DFT results

We ran mBEEF on AgAuIn₂Te₄ [Fmm2] and found that its atomic volume is 36.8 Å^3/atom. We ran DFT (r2SCAN) on Al₂Se₂Te [I4₁md] and found that its atomic volume is 29.0 Å^3/atom.